Formula  Space group  Case  Theory  Remark  Result
PtNiSi2  P2_1/m, no. 11  -  SevenNet-0 (machine-learned potential)  -  V/N 13.9 Å³ per atom
MgMnO2  C2/m  -  HSE06  -  calculated largest energy gap near the Fermi level 3.539 eV; calculated gap between the highest occupied and lowest unoccupied levels 3.539 eV; maximum local spin moment 4.420 μ_B
La3Ga  P63/mmc  Al substituting for Ga, 1 in 6  MS1  doubtful: it includes the strain energy of another functional's geometry  ΔE_sub 0.34 eV
UH2O4  Cmce, no. 64  Np_U center, 1 in 8  HSE06  doubtful  calculated largest energy gap near the Fermi level 3.427 eV
TiIr2In  P4/mmm, no. 123  -  PBEsol  -  min. optical phonon freq. at Γ (imag. as negative) 61.97 1/cm
TaMo3Se8  Pmm2, no. 25  P_Se center (site 3 of 4), 1 in 16  r2SCAN  doubtful: it includes the strain energy of another functional's geometry  ΔE_sub 1.32 eV
Y2CI2  R-3m, no. 166  two-dimensional crystal, 2 layers  rVV10  -  average electron effective mass 0.33 m_0
Ti2Pd2GaSb  I-42d, no. 122  (110) face, 8.5 Å film  PBEsol  -  mean nearest-neighbour distance 2.522 angstrom; extent of the slab's atomic coordinates along the surface normal 6.883 angstrom; minimum distance between any two atoms 2.471 angstrom
RuPd7  Fm-3m, no. 225  Ni_Ru center, 1 in 4  PBEsol  -  N(E) within ~0.4 eV of E_F 1.625 states/eV per atom
In2Ga3Al3N8  Cm, no. 8  neutral V_N center (site 1 of 8), 32-atom cell  HSE06  doubtful: a missing or small moment may come from starting with too little spin, or none  calculated largest energy gap near the Fermi level 1.904 eV; calculated gap between the highest occupied and lowest unoccupied levels 0.000 eV
BaZnTiSe4  P4/nbm  (100) surface, 12.2 Å film  r2SCAN+D3(BJ)+SOC  doubtful: it includes the strain energy of another functional's geometry  γ_surf 0.35 J/m2
Fr2TlAlF6  Fm-3m  -  PBEsol  -  calculated minimum direct band gap 5.605 eV
FrLi2As  Pmmn, no. 59  (010) face, 14.1 Å film  PET-MAD-S 1.6 (machine-learned potential)  -  γ_surf 0.39 J/m2
Hf4Bi2SbP  P-3m1, no. 164  -  r2SCAN  -  cell parameter a 3.959 angstrom; cell length c 13.57 angstrom
MgTlO6I  P312  (11-20) surface, 7.8 Å film  r2SCAN  -  γ_surf 1.33 J/m2
CoAuIn3  P3m1, no. 156  -  BEEF-vdW  -  N(E) within ~0.2 eV of E_F 0.342 states/eV per atom